{"compound": "adsorbate-free rutile-type TiO₂(110)", "system": "ordered monolayer of the amine C18H39N (R-NH2 → RNH2*, R = octadecyl)", "method": "BEEF-vdW on rev-vdW-DF2 geometries", "remark": "this kind of calculation missed its lab check; sensitive to the slab's thickness; at one density or more, not every molecule is bonded to the surface", "surface coverage that minimizes the energy per molecule (out of 2.61, 3.49 and 5.23) [molecules/nm²]": 2.61}
{"compound": "polar Pca2₁ HfO₂ with cation-site fractions of 3.12% Sc and 3.12% P", "system": "fully relaxed Hf₃₀ScPO₆₄ supercell, one special quasi-random structure", "method": "r²SCAN+rVV10", "remark": "not checked against measurements", "computed electronic band gap (counting any defect levels) [eV]": 4.7}
{"compound": "ferroelectric orthorhombic hafnia", "system": "tungsten-for-hafnium substitution (W_Hf), net magnetization 1 μB (q = -5), 0 μB (q = -6)", "method": "r2SCAN", "remark": "one charge is never the lowest (negative U); the same atoms are lower as another defect; an unsure charge correction; one charge would lose its carrier to a band; such energies were too low in their lab check", "Franck-Condon photoionization energy for electron release from charge -6 [eV]": 1.04, "vertical photoluminescence energy for hole capture at charge -6 [eV]": 3.90}
{"compound": "bulk AlP (F-43m) in which Ge substitutes for 6.25% of the P (N_Ge = 1.5×10²¹ cm⁻³)", "system": "periodically repeated neutral dopants, lattice constants fixed at the undoped r2SCAN values, no SOC", "method": "r2SCAN", "remark": "not checked against measurements; its carriers are neither clearly free nor bound; the valence band edge is ill-defined", "computed centroid of the Ge p-derived gap state above the VBM [eV]": 0.05, "computed onset of the Ge p impurity band in the band gap, measured from the valence band top [eV]": -0.22, "computed maximum energy of the Ge p level in the gap above the VBM [eV]": 0.39, "occupancy of the Ge p level in the band gap [%]": 89, "Ge-projected weight of the Ge p-derived gap state [%]": 33}